Calculated properties

Task: estimate the LAK on r²SCAN geometries result for an In atom (bonded to 6 O; to 5 O without the defect; 3.82 Å from the defect) at an O vacancy (charge 0; the missing O was bonded to 2 In and 1 Ga; nearest metals In at 1.7 Å, Ga at 1.8 Å, In at 2.6 Å, Zn at 3.7 Å and Ga at 3.8 Å) in amorphous multicomponent oxide with In, Ga and Zn cations in a mole ratio of 10:1:1 (remark: such values missed their lab check, which had only other elements; a learned potential made the glass).
Answer: ¹¹⁵In NQCC (C_Q) 306 MHz

Task: estimate the transition-state theory on RPBE with r²SCAN+rVV10's prefactor result for Sn/Ir(111) (single adatom) (remark: the same calculation in r2SCAN+rVV10 missed its lab check on barriers; only a scale, as the barrier is under 3 kT).
Answer: Γ_hop per path in the easiest direction at 250 °C 1.4e+11 s⁻¹ and Γ_hop per path in the easiest direction at 400 °C 2.3e+11 s⁻¹

Q: What does ωB97M-V/SMD//B3LYP-D4 give for the transition state in the aqueous cleavage of the Ga-O bond of Ga(OH)2(H2O)-OZn(OH)(H2O)2 (a cluster model of an oxide of In, Ga, Zn or Sn, such as IGZO or ITO) by water (3 further explicit waters, in pure water, hydrolysis; at this point: Ga-O breaks)?
A: The WBI(Ga–O_leaving) is 0.12.

Q: What does HSE06-D3(BJ)//r²SCAN+rVV10 give for the reaction Ni(NMe2)* + F* + Ga(NMe2)3(g) → Ni(NMe2)2* + GaF(NMe2)2(g) at a top Ni atom (originally bonded to 5 F) on (110) surface of NiF2 (lateral cell area of 1.20 nm²) (remark: not checked against measurements)?
A: The reaction energy of ligand uptake is 0.74 eV.